crystal; symmetry; case; lab value; theory; remark; result
La3Ir; Pnma; (100) surface, 7.3 Å film; -; PBEsol; -; DOS within ~0.2 eV of E_F 1.208 states/eV per atom
Pt3Ni2Al; Cmmm; (010) surface, 5.8 Å film; -; HSE06; -; "DOS within ~0.2 eV of E_F 0.226 states/eV per atom; spin polarisation near the Fermi level -19.40 %"
Al2Rh3Mo; P4/mmm, no. 123; -; -; WC; -; DOS within ~0.2 eV of E_F 0.404 states/eV per atom
Co4ScSb2(100); P42/mnm, no. 136; t_film = 10.9 Å; -; PBEsol; -; "DOS within ~0.2 eV of E_F 1.235 states/eV per atom; spin polarisation near the Fermi level -46.49 %; largest on-site spin moment 1.790 μB"
D019 InTi3; -; As_{In}, As doping level: 16.7%; -; MN15-L; -; DOS within ~0.4 eV of E_F 0.982 states/eV per atom
GaPd2La; R-3m, no. 166; In_{Ga}, 1 in every 8 substituted; -; BEEF-vdW; doubtful: it includes the strain energy of another functional's geometry; ΔE_sub 0.31 eV
RhPoBr; C2/m; sheet, 2 layers; -; r²SCAN+rVV10; -; valence band maximum below the vacuum level 5.07 eV
ZnCu2Au; P4/mmm, no. 123; V_{Cu}^0, pure-element reservoirs, 32-atom supercell; -; r²SCAN+SOC; -; formation enthalpy 0.59 eV
Zr2HfS3Se3; Cm, no. 8; -; -; LDA; -; calculated band gap 0.46 eV
Cr2Ta; I41/amd, no. 141; -; -; AM05; -; DOS within ~0.4 eV of E_F 1.056 states/eV per atom
MnO2; Fd-3m; (001) surface, 4.0 Å film; -; PBEsol+SOC; not the ground state; magnetization M 1.00 μB/atom
WSTe; P63mc, no. 186; free-standing 2D crystal, layer count 2; -; PBEsol; doubtful: the gap is so narrow that the bands may be crossed or inverted; calculated direct band gap 0.491 eV
Au3Yb(001); Pmmn, no. 59; t_film = 10.4 Å; -; HSE06; -; WF 3.24 eV
Mn5FeCo4; P4/mmm; (110) surface, 5.9 Å film; -; PBEsol; doubtful; "DOS within ~0.2 eV of E_F 1.136 states/eV per atom; spin polarisation near the Fermi level 25.59 %; largest on-site spin moment 3.165 μB"
Te4O9; R-3; Nb substituting for Te (6-fold site), 1 in 8; -; HSE06; doubtful: a missing or small moment may come from starting with too little spin, or none; "calculated maximum gap around the Fermi energy 3.474 eV; calculated E_LUMO − E_HOMO 0.000 eV; net spin magnetic moment per cell 0.000 μB; largest on-site spin moment 0.000 μB"
X1-gadolinium oxyorthosilicate; -; Sb_{Si}, 1 in every 4 substituted; undoped Gd2SiO5 (monoclinic, P21/c): band gap 5.95 eV (single crystal); HISS; doubtful; calculated maximum gap around the Fermi energy 2.376 eV